## MgZn2Cd3SeSTe4 (space group Cm)
MACE-MPA-0 (machine-learned potential) results
polycrystalline shear wave velocity: 1.737 km s⁻¹
Debye temperature from elastic wave velocities: 184.8 K